Computed values

r2SCAN+rVV10//rev-vdW-DF2 run on decomposition of surface-bound Si2H6 to surface-bound SiH3SiH2 and H on Mo(110) with 2.9 coadsorbed (CH3)3CN per nm², 1.75 nm² cell (remark: not checked against measurements; it may split as it lands; an adsorbed state may be short-lived) finished: reaction energy (each species adsorbed separately) = -3.10 eV
rev-vdW-DF2 run on the reaction NH2* → NH* + H* on Co(0001) finished: N-H distance in the transition state (breaking bond) = 1.35 Å, magnitude of the transition state's imaginary frequency (rigid slab) = 1022 cm-1, net Bader charge on the adsorbate in the transition state = -0.62 e, zero-point correction to the forward barrier = -0.20 eV
transition-state theory on RPBE with r2SCAN+rVV10's prefactor run on single Ru adatom on 1 ML pseudomorphic Ru/Ir(111) (remark: not checked against measurements; the added element's arrangement is assumed) finished: rate per path of hopping in the easiest direction (25 °C) = 5400 s⁻¹, rate per path of hopping in the easiest direction (100 °C) = 310000 s⁻¹, rate per path of hopping in the easiest direction (250 °C) = 3.2e+07 s⁻¹, rate per path of hopping in the easiest direction (400 °C) = 4.2e+08 s⁻¹
transition-state theory with Eckart tunneling on ωB97M-V//ωB97X-D3(BJ) run on homogeneous gas reaction in which MoO2F2 and Si2H6 swap ligands to yield MoH(O)2F and SiH3SiH2F (remark: not checked against measurements) finished: log10 of the reaction probability per collision (100 °C, high-pressure limit) = -14.5, log10 of the reaction probability per collision (200 °C, high-pressure limit) = -12.5, log10 of the reaction probability per collision (300 °C, high-pressure limit) = -11.2, log10 of the reaction probability per collision (400 °C, high-pressure limit) = -10.2
LAK run on cubic Li2AgPb [F-43m, cubic], r2SCAN structure finished: product ρλ of resistivity and mean free path (constant mean free path) = 12.8 ×10⁻¹⁶ Ω m²
r2SCAN with a full core hole run on a-InGaZnO4 obtained at a quenching rate of 3 K ps⁻¹, O atom (neighbours Ga at 2.00 Å (which has 5 O), Zn at 2.00 Å (4 O), Zn at 2.06 Å (4 O), In at 2.36 Å (6 O)), defect-free, quenched sample 3, 1 eV broadening, energy scale calibrated to ZnO's measured peak (remark: such values missed their lab check; a learned potential made the glass) finished: onset of the O K-edge absorption (where the cross-section reaches 0.25 Mb) = 532.04 eV, centroid of the O K-edge absorption (over 528 to 548 eV) = 538.31 eV, peak energy of the O K-edge absorption (1st of 3 peaks) = 533.9 eV, peak energy of the O K-edge absorption (2nd of 3 peaks) = 537.0 eV, peak energy of the O K-edge absorption (3rd of 3 peaks) = 539.1 eV
LAK on r2SCAN geometries run on amorphous phase of In-Ga-Zn-O with 1:4:1 cation stoichiometry, Zn atom (neighbours O at 1.92, 1.96 and 1.98 Å; H at 1.70 Å; nearest metal Ga at 2.88 Å; 1.7 Å from the defect) at an O vacancy holding one H (charge 0; as H on metal; the missing O was bonded to 1 In, 1 Ga and 1 Zn; nearest metals Ga at 1.7 Å, In at 1.8 Å, Zn at 2.1 Å, Ga at 3.5 Å and Zn at 3.6 Å) (remark: a learned potential made the glass; it may ionize in a larger cell; this form is never the stable one in HSE06) finished: net s spin on the atom (in its PAW sphere) = 0.023 electrons, net p spin on the atom (in its PAW sphere) = 0.029 electrons, net d spin on the atom (in its PAW sphere) = 0.009 electrons
rev-vdW-DF2//r2SCAN+rVV10 run on amorphous SiO2 with 4.1 OH/nm², reaction O-H* + Mo(PhEt)2 → O-Mo(PhEt)(PhEt·H)* (Mo(PhEt)2 = bis(ethylbenzene)molybdenum) at a full inhibitor layer of bis(dimethylamino)dimethylsilane (bound by SiMe2(NMe2)2 + H* → SiC4H12N* + C2H7N; 2.1 per nm²), less one molecule per cell,, 1.45 nm² cell (remark: not checked against measurements; one patch of a glass that a learned potential made; the reference layer relaxed to a lower form; the slab has a lower form) finished: reaction energy (from the separated reactants to the adsorbed products) = 0.05 eV
r2SCAN ΔSCF on r2SCAN+rVV10 geometries run on amorphous HfO2 with 6.7 OH groups/nm², C atom (bonded to 3 H and C; one of 3 alike) of intact adsorbed NEt3, coverage 0.84 per nm² (remark: not checked against measurements; one small patch, and a learned potential made the glass) finished: core-level C 1s binding-energy shift (relative to C bonded to 3 H and C in gaseous NEt3) = -0.74 eV, initial-state part of the C 1s shift (relative to C bonded to 3 H and C in gaseous NEt3) = 0.37 eV, final-state (screening) part of the C 1s shift (relative to C bonded to 3 H and C in gaseous NEt3) = -1.11 eV
r2SCAN+rVV10//rev-vdW-DF2 run on the reaction NiCp2(g) + SiH3CH3(g) → NiSi(s) + 2 CpH(g) + 1/2 C2H4(g) + H2(g) (remark: this method missed its lab check, putting depositions too far uphill) finished: electronic reaction energy = -0.64 eV, reaction free energy with each gas at 1 bar (200 °C) = -1.51 eV, reaction free energy with each gas at 1 bar (300 °C) = -1.69 eV, reaction free energy with each gas at 1 bar (400 °C) = -1.86 eV
RPBE on rescaled r2SCAN geometries run on orthorhombic titanium monosilicide [Pnma, orthorhombic], freestanding (010) thin film (t = 0.73 nm), 4 atomic layers, 300 K, current along [100] (remark: not checked against measurements; very sensitive to the Fermi level) finished: ballistic conductance per width (Fermi level shifted by -0.2 eV) = 3.73 G₀/nm, ballistic conductance per width (Fermi level shifted by -0.1 eV) = 3.29 G₀/nm, ballistic conductance per width (Fermi level shifted by +0.1 eV) = 2.83 G₀/nm, ballistic conductance per width (Fermi level shifted by +0.2 eV) = 3.06 G₀/nm
r2SCAN+rVV10 run on B and Y co-doped wurtzite AlN (4.17% and 4.17% of cation sites, respectively), stress-free, one quasi-random Al44B2Y2N48 cell finished: effective coordination number of Al = 4.0, mean bond length of Al = 1.891 Å, effective coordination number of B = 3.9, mean bond length of B = 1.668 Å, effective coordination number of Y = 4.0, mean bond length of Y = 2.170 Å
rev-vdW-DF2 run on reaction AlH2(Me-amd)* → AlH(Me-amd)* + H* on Al/Ir-terminated IrAl(110), Me-amd: N,N'-dimethylacetamidinate (remark: this method missed its lab check; a bond is so stretched that an adsorbate may be little more than its pieces) finished: activation barrier from the adsorbed reactant = 0.16 eV
CCSD(T)//ωB97X-D3(BJ) run on homogeneous gas reaction in which ZnCl2 and Si2H6 swap ligands to yield ZnHCl and SiH3SiH2Cl (remark: not checked against measurements; its basis overbinds saddles with such heavy atoms, so the barrier is probably too low) finished: activation enthalpy at 298 K (from separated reactants, singlet path) = 91.5 kJ/mol
HSE06 run on α-aluminium oxide, interstitial Na, in the lowest form on its migration path (remark: not checked against measurements) finished: relaxation volume (charge +1, Fermi level at the valence band top) = 10.0 Å³, relaxation volume (charge +1, Fermi level at the conduction band bottom) = 18.2 Å³
B3LYP-D4/C-PCM run on cleavage by aqueous H3PO4 of the Ta–N bond in a TaO(OH)2-NHTaO(OH)2 cluster modeling the oxidized surface of tantalum nitride, 3 further explicit waters, etchant at 1 mol/L, a path on which the metal first binds the new group (remark: this method missed its lab check; the metal has fewer neighbors than in many solids, so may react far more easily than its film; the metal may hold too few waters; ωB97M-V's barriers on metals are below measured ones; forms with a further bridge, which can be much lower, were left out) finished: Gibbs energy rise at 25 °C (between the two points that set ωB97M-V's barrier) = 43.3 kJ/mol
optB88-vdW//rev-vdW-DF2 run on Ti(CH3)2Cp2 adsorbed on Al-terminated Al3Ti(110) (remark: the same calculation in rev-vdW-DF2 missed its lab check; some starts fell apart, so it may be short-lived) finished: adsorption energy (negative if bound) = -0.75 eV, formation energy (against Ti(s), CH4(g) and H2(g)) = 10.53 eV
scalar-relativistic r2SCAN run on two-atom system of uncharged Zr and In in free space, lowest electronic state found, spin-unrestricted finished: expectation value of S² (0.7 Å apart) = 3.77, expectation value of S² (0.8 Å apart) = 3.77, expectation value of S² (0.9 Å apart) = 3.77, expectation value of S² (1 Å apart) = 3.77, expectation value of S² (1.1 Å apart) = 3.77, expectation value of S² (1.2 Å apart) = 8.76
r2SCAN+rVV10 run on Hf adatom on free-standing 1H-MoS2 monolayer with a θ = 21.8° 5-7 tilt GB featuring S-S bonds, where it lands, in a periodic sheet of 120 atoms (remark: the cell has a second, opposite boundary) finished: highest filled level relative to the vacuum (on the atom's side) = -5.51 eV, lowest empty level relative to the vacuum (on the atom's side) = -5.45 eV
r2SCAN + T-matrix and Boltzmann transport run on beta-silicon nitride, Hf incorporated on the Si sublattice, neutral, 1e20 defects/cm³, averaged over directions (remark: this method missed its lab check; this method makes the pure crystal's conductivity far too high; a defect's relative effect may be much too large) finished: reduction of the lattice thermal conductivity at 300 K = 73 %
transition-state theory on RPBE with r2SCAN+rVV10's prefactor run on single Cu adatom on the Ta_0.75Pb_0.25 top layer of Ta(110) (remark: not checked against measurements; the added element's arrangement is assumed; the prefactor is assumed, and may be tenfold off) finished: rate per path of exchange with a surface atom (25 °C) = 1.0 s⁻¹, rate per path of exchange with a surface atom (100 °C) = 330 s⁻¹, rate per path of exchange with a surface atom (250 °C) = 230000 s⁻¹, rate per path of exchange with a surface atom (400 °C) = 8.7e+06 s⁻¹
B3LYP-D4/C-PCM with no outer waters run on aqueous species Al(H2PO2)(H2O)5²⁺, octahedral, singlet, ligand bound by 1 O; ligand, in any protonation state: hypophosphite finished: bond length from Al to the ligand's O = 1.821 Å, shortest bond length from Al to water = 1.903 Å, longest bond length from Al to water = 1.944 Å
DD-RSH-CAM run on diamond cubic silicon [Fd-3m, cubic], substitutional Sr impurity finished: highest stable charge = 1 e
ωB97M-V//ωB97X-D3(BJ) run on gas-phase fragmentation pathway [LiH]⁻ → [H]⁻ + Li (remark: not checked against measurements; more diffuse functions might bind the anion more) finished: dissociation energy at 0 K = 1.87 eV